DFT results

| compound | symmetry | theory | result |
|---|---|---|---|
| Li<sub>6</sub>TcO<sub>6</sub> | #2 | DFT-HSE06 | sizes of the largest moments within atomic spheres (Tc) 0.52 μB |
| Mg<sub>2</sub>CoRuP<sub>2</sub> | #72 | DFT-HSE06 | sizes of the largest moments within atomic spheres (Co) 0.95 μB; sizes of the largest moments within atomic spheres (Ru) 0.12 μB |
| Li<sub>14</sub>Cu<sub>2</sub>S<sub>9</sub> | #147 | DFT-HSE06 | sizes of the largest moments within atomic spheres (Cu) 0.53 μB; sizes of the largest moments within atomic spheres (S) 0.13 μB |
| RbPbFeBr<sub>5</sub> | #15 | DFT-HSE06 | sizes of the largest moments within atomic spheres (Fe) 3.56 μB |
| K3Fe5(PO4)6 | C2/c | DFT-HSE06 | sizes of the largest moments within atomic spheres (Fe) 4.08 μB; sizes of the largest moments within atomic spheres (O) 0.12 μB |
| CsPbMn<sub>2</sub>Cl<sub>8</sub> | #147 | DFT-HSE06 | sizes of the largest moments within atomic spheres (Mn) 4.21 μB; sizes of the largest moments within atomic spheres (Pb) 0.15 μB |
| YTc2O8 | P-3m1 | DFT-HSE06 | sizes of the largest moments within atomic spheres (Tc) 0.21 μB |
| Bi<sub>2</sub>ZnMnO<sub>6</sub> | #146 | DFT-HSE06 | sizes of the largest moments within atomic spheres (Mn) 2.63 μB |
| Ag<sub>2</sub>HfF<sub>8</sub> | #164 | DFT-HSE06 | sizes of the largest moments within atomic spheres (Ag) 0.58 μB |
| Ba<sub>4</sub>InNb<sub>3</sub>O<sub>12</sub> | #229 | DFT-HSE06 | sizes of the largest moments within atomic spheres (Nb) 0.38 μB |
| NiTcF6 | R-3 | DFT-HSE06 | sizes of the largest moments within atomic spheres (Ni) 1.76 μB; sizes of the largest moments within atomic spheres (Tc) 1.76 μB |
| K2NaFeCl6 | Fm-3m | DFT-HSE06 | sizes of the largest moments within atomic spheres (Fe) 4.12 μB |